Computed values

compound  system  method  remark  result
low-density a-InGaZnO$_4$ model with ρ = 5.53 g·cm⁻³  Zn atom (bonded to 4 O at 1.90 to 2.04 Å), defect-free, quenched sample 1  HSE06 on r2SCAN geometries  such values missed their lab check; a learned potential made the glass  ⁶⁷Zn quadrupolar coupling constant C_Q -21.0 MHz
amorphous In-Ga-Zn oxide (In:Ga:Zn = 2:1:2)  Zn atom (neighbours O at 1.92, 1.92, 2.02 and 2.09 Å; nearest metal Zn at 2.98 Å; 2.65 Å from the defect) at interstitial H (charge +1; as a hydroxyl; nearest metals In at 2.6 Å, Zn at 2.7 Å, In at 2.7 Å, In at 2.7 Å and In at 2.8 Å)  HSE06 on r2SCAN geometries  such values missed their lab check; a learned potential made the glass  ⁶⁷Zn quadrupolar coupling constant C_Q -27.9 MHz; asymmetry parameter of the nuclear quadrupole interaction 0.78
amorphous In-Zn-O with In:Zn = 1:3  Zn atom (bonded to 4 O; 3.60 Å from the defect) at an O vacancy holding one H (charge +1; as H on metal; the missing O was bonded to 1 In and 3 Zn; nearest metals Zn at 2.0 Å, Zn at 2.0 Å, In at 2.4 Å, Zn at 2.4 Å and Zn at 3.2 Å)  HSE06 on r2SCAN geometries  such values missed their lab check; a learned potential made the glass; the sign means little, as η is near 1  ⁶⁷Zn quadrupolar coupling constant C_Q -16.6 MHz
amorphous In-Zn-O with In:Zn = 1:1  Zn atom (bonded to 5 O at 1.92 to 2.29 Å), defect-free, quenched sample 2  HSE06 on r2SCAN geometries  such values missed their lab check; a learned potential made the glass; the sign means little, as η is near 1  ⁶⁷Zn quadrupolar coupling constant C_Q 17.8 MHz
amorphous Ga-Zn-O with Ga:Zn = 1:5  Zn atom (bonded to 4 O; 3.38 Å from the defect) at an O vacancy (charge 0; the missing O was bonded to 2 Ga and 1 Zn; nearest metals Ga at 1.4 Å, Ga at 1.6 Å, Zn at 1.7 Å, Zn at 3.3 Å and Zn at 3.4 Å)  LAK on r2SCAN geometries  such values missed their lab check; a learned potential made the glass  ⁶⁷Zn quadrupolar coupling constant C_Q 15.5 MHz
amorphous phase of In-Ga-Zn-O with 1:1:2 cation stoichiometry  Zn atom (bonded to 4 O at 1.91 to 2.09 Å), defect-free, quenched sample 4  r2SCAN with semicore states  such values missed their lab check; a learned potential made the glass  ⁶⁷Zn quadrupolar coupling constant C_Q 27.8 MHz
amorphous phase of In-Ga-Zn-O with 1:1:4 cation stoichiometry  Zn atom (bonded to 4 O at 1.95 to 2.08 Å), defect-free, quenched sample 1  DFT (r2SCAN)  such values missed their lab check; a learned potential made the glass  ⁶⁷Zn quadrupolar coupling constant C_Q 19.6 MHz; asymmetry parameter of the nuclear quadrupole interaction 0.85
amorphous phase of In-Ga-Zn-O with 3:1:2 cation stoichiometry  Zn atom (bonded to 5 O; to 4 O without the defect; 2.40 Å from the defect) at interstitial H (charge +1; as a hydroxyl; nearest metals Zn at 2.4 Å, In at 2.5 Å, In at 2.7 Å, Ga at 3.0 Å and In at 3.0 Å)  HSE06 on r2SCAN geometries  such values missed their lab check; a learned potential made the glass; the sign means little, as η is near 1  ⁶⁷Zn quadrupolar coupling constant C_Q -16.3 MHz